DFT results

1. CsSSbTe (space group R3m): GGA-PBEsol elastic tensor component C13 22.71 GPa, elastic tensor component C33 62.20 GPa, elastic tensor component C44 20.52 GPa, VRH Poisson's ratio 0.277, longitudinal sound velocity vl (polycrystalline) 3.299 km s⁻¹, transverse acoustic velocity vT in polycrystalline form 1.831 km s⁻¹
2. AsInS4 (space group I-4): GGA-PBEsol elastic tensor component C13 17.36 GPa, elastic tensor component C33 29.31 GPa, elastic tensor component C44 16.07 GPa, VRH Poisson's ratio 0.255, longitudinal sound velocity vl (polycrystalline) 2.987 km s⁻¹, transverse acoustic velocity vT in polycrystalline form 1.712 km s⁻¹
3. BaCoP2Pt (space group I-4m2): GGA-PBEsol elastic tensor component C13 63.99 GPa, elastic tensor component C33 120.7 GPa, elastic tensor component C44 43.60 GPa, largest atomic spin magnetic moment 0.760 μB, VRH Poisson's ratio 0.285, longitudinal sound velocity vl (polycrystalline) 4.257 km s⁻¹
4. AlPdRh2 (space group P4/mmm): GGA-PBEsol elastic tensor component C13 209.0 GPa, elastic tensor component C33 264.6 GPa, elastic tensor component C44 145.8 GPa, VRH Poisson's ratio 0.331, longitudinal sound velocity vl (polycrystalline) 5.774 km s⁻¹, transverse acoustic velocity vT in polycrystalline form 2.899 km s⁻¹
5. LiSScSe (space group P3m1): r²SCAN elastic tensor component C13 25.55 GPa, elastic tensor component C33 85.10 GPa, elastic tensor component C44 5.11 GPa, VRH Poisson's ratio 0.348
6. RhPt2Sn (space group P4/mmm): HSE elastic tensor component C13 174.0 GPa, elastic tensor component C33 342.6 GPa, elastic tensor component C44 97.08 GPa, VRH Poisson's ratio 0.320, longitudinal sound velocity vl (polycrystalline) 4.695 km s⁻¹, transverse acoustic velocity vT in polycrystalline form 2.414 km s⁻¹
7. Pt2Ta (space group I4/mmm): HSE elastic tensor component C13 188.7 GPa, elastic tensor component C33 471.9 GPa, elastic tensor component C44 103.3 GPa, VRH Poisson's ratio 0.359
8. AuMoV2 (space group P4/mmm): GGA-PBEsol elastic tensor component C13 162.5 GPa, elastic tensor component C33 295.1 GPa, elastic tensor component C44 72.02 GPa, directionally averaged bare plasma frequency 4.595 eV, unscreened plasma energy in the basal plane 4.567 eV, unscreened plasma frequency along c 4.652 eV
9. LiPSr (space group P4/nmm): GGA-PBEsol elastic tensor component C13 31.90 GPa, elastic tensor component C33 63.10 GPa, elastic tensor component C44 34.91 GPa, VRH Poisson's ratio 0.214, longitudinal sound velocity vl (polycrystalline) 5.293 km s⁻¹, transverse acoustic velocity vT in polycrystalline form 3.194 km s⁻¹
10. CuLiO4Sr2 (space group P4/mmm): HSE elastic tensor component C13 37.69 GPa, elastic tensor component C33 189.7 GPa, elastic tensor component C44 47.37 GPa, VRH Poisson's ratio 0.273, longitudinal sound velocity vl (polycrystalline) 5.922 km s⁻¹, transverse acoustic velocity vT in polycrystalline form 3.308 km s⁻¹
11. Ba2CaAu (space group P4/mmm): HSE elastic tensor component C13 11.52 GPa, elastic tensor component C33 30.09 GPa, elastic tensor component C44 10.02 GPa, VRH Poisson's ratio 0.269, longitudinal sound velocity vl (polycrystalline) 2.559 km s⁻¹, transverse acoustic velocity vT in polycrystalline form 1.440 km s⁻¹
12. S2Sc2Se (space group R-3m): rVV10 elastic tensor component C13 15.47 GPa, elastic tensor component C33 49.43 GPa, elastic tensor component C44 8.76 GPa, VRH Poisson's ratio 0.284
13. PSiW2 (space group P4mm): GGA-PBEsol elastic tensor component C13 149.7 GPa, elastic tensor component C33 467.9 GPa, elastic tensor component C44 183.0 GPa, VRH Poisson's ratio 0.219, longitudinal sound velocity vl (polycrystalline) 6.162 km s⁻¹, transverse acoustic velocity vT in polycrystalline form 3.696 km s⁻¹
14. RhSrZn (space group P-6m2): HSE elastic tensor component C13 34.71 GPa, elastic tensor component C33 66.25 GPa, elastic tensor component C44 25.12 GPa, VRH Poisson's ratio 0.322, longitudinal sound velocity vl (polycrystalline) 3.855 km s⁻¹, transverse acoustic velocity vT in polycrystalline form 1.975 km s⁻¹
15. AlB2N2P (space group I-4m2): DFT-LDA elastic tensor component C13 139.1 GPa, elastic tensor component C33 410.2 GPa, elastic tensor component C44 210.6 GPa, VRH Poisson's ratio 0.190, Vickers hardness (empirical model) 26.28 GPa, longitudinal sound velocity vl (polycrystalline) 11.82 km s⁻¹
16. CaNiO6Ru (space group P312): GGA-PBEsol elastic tensor component C13 71.41 GPa, elastic tensor component C33 114.8 GPa, elastic tensor component C44 39.11 GPa, largest atomic spin magnetic moment 0.936 μB, VRH Poisson's ratio 0.334, longitudinal sound velocity vl (polycrystalline) 5.995 km s⁻¹
17. Fe5Ge (space group P-3m1): GGA-PBEsol elastic tensor component C13 112.4 GPa, elastic tensor component C33 397.5 GPa, elastic tensor component C44 66.41 GPa, largest atomic spin magnetic moment 2.409 μB, VRH Poisson's ratio 0.334, longitudinal sound velocity vl (polycrystalline) 5.968 km s⁻¹
18. TlSnI3 (thallium tin triiodide) (space group R-3): r²SCAN+rVV10 elastic tensor component C13 16.17 GPa, elastic tensor component C33 20.48 GPa, elastic tensor component C44 4.08 GPa, VRH Poisson's ratio 0.451, longitudinal sound velocity vl (polycrystalline) 1.837 km s⁻¹, transverse acoustic velocity vT in polycrystalline form 0.547 km s⁻¹
19. B4CO4 (space group I-4): GGA-PBEsol elastic tensor component C13 139.7 GPa, elastic tensor component C33 461.3 GPa, elastic tensor component C44 278.8 GPa, VRH Poisson's ratio 0.166, longitudinal sound velocity vl (polycrystalline) 12.94 km s⁻¹, transverse acoustic velocity vT in polycrystalline form 8.192 km s⁻¹
20. La2Mn2O3S2 (space group I4/mmm): GGA-PBEsol (remark: not the ground state) elastic tensor component C13 46.48 GPa, elastic tensor component C33 104.6 GPa, elastic tensor component C44 14.32 GPa, largest atomic spin magnetic moment 3.212 μB, VRH Poisson's ratio 0.336, longitudinal sound velocity vl (polycrystalline) 4.478 km s⁻¹
21. CdInIr2 (space group P4/mmm): HSE elastic tensor component C13 156.4 GPa, elastic tensor component C33 243.2 GPa, elastic tensor component C44 112.5 GPa, VRH Poisson's ratio 0.317, longitudinal sound velocity vl (polycrystalline) 4.368 km s⁻¹, transverse acoustic velocity vT in polycrystalline form 2.259 km s⁻¹
22. AsNaSe2 (space group R3m): GGA-PBEsol elastic tensor component C13 23.78 GPa, elastic tensor component C33 76.58 GPa, elastic tensor component C44 16.00 GPa, VRH Poisson's ratio 0.281, longitudinal sound velocity vl (polycrystalline) 4.038 km s⁻¹, transverse acoustic velocity vT in polycrystalline form 2.228 km s⁻¹
23. Cu2MgSe2 (space group P-3m1): GAM elastic tensor component C13 31.74 GPa, elastic tensor component C33 100.4 GPa, elastic tensor component C44 26.84 GPa, VRH Poisson's ratio 0.293, longitudinal sound velocity vl (polycrystalline) 3.996 km s⁻¹, transverse acoustic velocity vT in polycrystalline form 2.161 km s⁻¹
24. Nb2Tl (space group I4/mmm): HSE elastic tensor component C13 94.53 GPa, elastic tensor component C33 200.0 GPa, elastic tensor component C44 99.54 GPa, VRH Poisson's ratio 0.265, longitudinal sound velocity vl (polycrystalline) 4.776 km s⁻¹, transverse acoustic velocity vT in polycrystalline form 2.700 km s⁻¹
25. PdPt2Y (space group P4/mmm): HSE elastic tensor component C13 127.8 GPa, elastic tensor component C33 237.8 GPa, elastic tensor component C44 86.03 GPa, VRH Poisson's ratio 0.307, longitudinal sound velocity vl (polycrystalline) 4.305 km s⁻¹, transverse acoustic velocity vT in polycrystalline form 2.270 km s⁻¹
26. CdCsNaSe2 (space group I-4m2): GGA-PBEsol elastic tensor component C13 12.15 GPa, elastic tensor component C33 29.90 GPa, elastic tensor component C44 8.82 GPa, VRH Poisson's ratio 0.265, longitudinal sound velocity vl (polycrystalline) 2.810 km s⁻¹, transverse acoustic velocity vT in polycrystalline form 1.590 km s⁻¹
27. MoNb2V (space group P4/mmm): GGA-PBEsol elastic tensor component C13 149.9 GPa, elastic tensor component C33 317.4 GPa, elastic tensor component C44 21.41 GPa, directionally averaged bare plasma frequency 7.639 eV, unscreened plasma energy in the basal plane 7.514 eV, unscreened plasma frequency along c 7.882 eV
28. BiBr6LiNa2 (space group R3): GGA-PBEsol elastic tensor component C13 5.02 GPa, elastic tensor component C33 15.62 GPa, elastic tensor component C44 4.55 GPa, VRH Poisson's ratio 0.260, longitudinal sound velocity vl (polycrystalline) 2.218 km s⁻¹, transverse acoustic velocity vT in polycrystalline form 1.262 km s⁻¹
29. GaPW2 (space group P4mm): HSEsol elastic tensor component C13 143.6 GPa, elastic tensor component C33 244.7 GPa, elastic tensor component C44 190.9 GPa, VRH Poisson's ratio 0.204, longitudinal sound velocity vl (polycrystalline) 5.468 km s⁻¹, transverse acoustic velocity vT in polycrystalline form 3.335 km s⁻¹
30. LaRhH6 (space group R-3m): GGA-PBEsol elastic tensor component C13 39.93 GPa, elastic tensor component C33 108.7 GPa, elastic tensor component C44 44.31 GPa, VRH Poisson's ratio 0.227, longitudinal sound velocity vl (polycrystalline) 4.821 km s⁻¹, transverse acoustic velocity vT in polycrystalline form 2.864 km s⁻¹
31. Rb2BeO2 (space group I4/mmm): BEEF-vdW elastic tensor component C13 16.68 GPa, elastic tensor component C33 62.57 GPa, elastic tensor component C44 5.19 GPa, VRH Poisson's ratio 0.324, longitudinal sound velocity vl (polycrystalline) 3.465 km s⁻¹, transverse acoustic velocity vT in polycrystalline form 1.768 km s⁻¹
32. Al2Ga2In3P7 (space group I-4m2): GGA-PBEsol elastic tensor component C13 58.91 GPa, elastic tensor component C33 113.2 GPa, elastic tensor component C44 51.64 GPa, VRH Poisson's ratio 0.278, Vickers hardness (empirical model) 6.074 GPa, longitudinal sound velocity vl (polycrystalline) 5.713 km s⁻¹